crystal; space group; system; functional; result
monoclinic ZrGa2Al3; C2/c; (001) surface, 11.7 Å slab; r²SCAN+SOC; surface energy 0.81 J m-2
monoclinic PdCuBr6; C2/m; nanosheet, 2 monolayers; r²SCAN+rVV10; total magnetic moment per atom 0.12 μB per atom